one Au atom on a free-standing pristine SnS2 monolayer with the octahedral 1T structure was studied in r²SCAN+rVV10 (remark: not checked against measurements), where its barrier to pass through the sheet from where it lands equals 2.37 eV.
Within RPBE on r²SCAN+rVV10 geometries, 1H-WSe2 monolayer, free-standing, with one top-side Se point vacancy and one W atom (remark: not checked against measurements; from below, a trap on the path costs more to leave; assumes that the spin changes freely) is found to have a barrier to pass through the sheet from where it lands (from above) of 3.64 eV and a barrier to pass through the sheet from where it lands (from below) of 0.39 eV.
Within RPBE on r²SCAN+rVV10 geometries, isolated Ir atom on a suspended pristine GaSe monolayer (remark: not checked against measurements; may not be converged; a trap on the path costs more to leave; assumes that the spin changes freely; this method shows no barrier at that structure) is found to have a barrier to pass through the sheet from where it lands of -0.17 eV.
Within RPBE on r²SCAN+rVV10 geometries, Rh adatom on free-standing 1H-phase MoS2 monolayer with three missing S columns about a single ring (remark: not checked against measurements; assumes that the spin changes freely; leaving the opening costs more) is found to have a barrier to pass through the sheet from where it lands of 1.29 eV.
individual V atom on free-standing graphene with a pore-6 defect (six atoms of one ring removed), its 6 edge atoms each decorated with a single H was studied in RPBE on r²SCAN+rVV10 geometries (remark: not checked against measurements), where its barrier to pass through the sheet from where it lands equals 1.03 eV.
one K atom on free-standing graphene with a four-atom vacancy (one C plus its three nearest neighbours removed) whose 6 rim atoms each carry one H was studied in r²SCAN+rVV10 (remark: not checked against measurements), where its barrier to pass through the sheet from where it lands equals 1.45 eV.
Within HSE06+rVV10 on r²SCAN+rVV10 geometries, one Cr atom on free-standing graphene with a single C vacancy, at 4% biaxial tension (remark: not checked against measurements; leaving the opening costs more) is found to have a barrier to pass through the sheet from where it lands of 1.68 eV.
single Co atom on freestanding monolayer h-BN with one N vacancy was studied in rev-vdW-DF2 on r²SCAN+rVV10 geometries (remark: not checked against measurements; leaving the opening costs more), where its barrier to pass through the sheet from where it lands (from above) equals 3.04 eV and its barrier to pass through the sheet from where it lands (from below) equals 3.04 eV.
one Cd atom on free-standing graphene with a four-atom hole (one C and its three neighbours) was studied in r²SCAN+rVV10 (remark: not checked against measurements; the saddle is unconfirmed), where its barrier to pass through the sheet from where it lands equals 1.22 eV.
Within rev-vdW-DF2 on r²SCAN+rVV10 geometries, single Zn adatom on freestanding single-layer h-BN with an B-centred tetravacancy (central B and its three neighbours removed) (remark: not checked against measurements) is found to have a barrier to pass through the sheet from where it lands of 2.29 eV.
Within r²SCAN+rVV10, single Cu atom on freestanding monolayer h-BN with one B vacancy (remark: not checked against measurements; assumes that the spin changes freely; leaving the opening costs more) is found to have a barrier to pass through the sheet from where it lands of 0.66 eV.
one Ag atom on a perfect, vacancy-free 1H-TaS2 ML sheet (freestanding) was studied in r²SCAN+rVV10 on rev-vdW-DF2 geometries (remark: not checked against measurements; noisy, as this method makes the sheet falsely magnetic), where its barrier to pass through the sheet from where it lands equals 4.50 eV.
one Au atom on free-standing monolayer h-BN with a single B vacancy, at 2% biaxial tension was studied in RPBE on r²SCAN+rVV10 geometries (remark: not checked against measurements; assumes that the spin changes freely; leaving the opening costs more), where its barrier to pass through the sheet from where it lands equals 0.73 eV.
one Ir atom on a free-standing pristine HfSe2 monolayer with the octahedral 1T structure was studied in HSE06+rVV10 on r²SCAN+rVV10 geometries (remark: not checked against measurements), where its barrier to pass through the sheet from where it lands equals 1.22 eV.
Within r²SCAN+rVV10, single Cs atom on free-standing monolayer 1H-MoS2 with one S of the top layer substituted by O (remark: not checked against measurements) is found to have a barrier to pass through the sheet from where it lands (from above) of 13.55 eV and a barrier to pass through the sheet from where it lands (from below) of 13.04 eV.
Within RPBE on r²SCAN+rVV10 geometries, one Na atom on free-standing graphene with a four-atom vacancy (one C plus its three nearest neighbours removed) whose 6 rim atoms each carry one H (remark: not checked against measurements) is found to have a barrier to pass through the sheet from where it lands of 0.66 eV.
one Zn atom on freestanding graphene with a single C vacancy surrounded by 3 substitutional N atoms in place of its rim atoms was studied in HSE06+rVV10 on r²SCAN+rVV10 geometries (remark: not checked against measurements; leaving the opening costs more), where its barrier to pass through the sheet from where it lands equals 1.11 eV.
one Pd atom on free-standing monolayer h-BN with a four-atom hole (one N and its three neighbours) was studied in HSE06+rVV10 on r²SCAN+rVV10 geometries (remark: not checked against measurements; the top is a crossing of two electronic states; assumes that the spin changes freely; leaving the opening costs more), where its barrier to pass through the sheet from where it lands equals 0.04 eV.
single Ag atom on free-standing ML h-BN with an N-rich 5-7 tilt grain boundary (N-N bonds, misorientation 21.8°) was studied in r²SCAN+rVV10 (remark: not checked against measurements), where its barrier to pass through the sheet from where it lands (from above) equals 4.81 eV and its barrier to pass through the sheet from where it lands (from below) equals 4.79 eV.
Ti single atom on divacancy-defective freestanding h-BN monolayer was studied in RPBE on r²SCAN+rVV10 geometries (remark: not checked against measurements; leaving the opening costs more), where its barrier to pass through the sheet from where it lands equals 0.68 eV.
one Mn atom on a free-standing pristine HfSe2 monolayer with the octahedral 1T structure was studied in rev-vdW-DF2 on r²SCAN+rVV10 geometries (remark: not checked against measurements), where its barrier to pass through the sheet from where it lands equals 1.76 eV.
Within HSE06+rVV10 on r²SCAN+rVV10 geometries, a single Bi adatom on free-standing monolayer h-BN with an H-terminated six-atom ring vacancy (6 rim atoms, one H each) (remark: not checked against measurements; assumes that the spin changes freely) is found to have a barrier to pass through the sheet from where it lands of 2.05 eV.
Within rev-vdW-DF2, Pt adatom on a free-standing 1H-NbS2 monolayer with a V_S2 column vacancy (top and bottom S of the same column missing) (remark: not checked against measurements; leaving the opening costs more) is found to have a barrier to pass through the sheet from where it lands of 1.18 eV.
one Ru atom on a free-standing pristine SnS2 monolayer with the octahedral 1T structure was studied in rev-vdW-DF2 on r²SCAN+rVV10 geometries (remark: not checked against measurements; assumes that the spin changes freely), where its barrier to pass through the sheet from where it lands equals 2.04 eV.